| formula | symmetry | method | remark | result |
|---|---|---|---|---|
| Ba2Fe6Cu3As7 | No. 44 | r2SCAN meta-GGA | - | volume 19.3 Å³ per atom |
| SrEuS2 | R-3m | r²SCAN+rVV10 | the magnetic order is undecided | largest atomic moment 6.79 μB; magnetisation 0.78 T; size of the spin polarisation at Fermi level 93 %; lead of parallel spins over the best other order 3 meV per magnetic atom |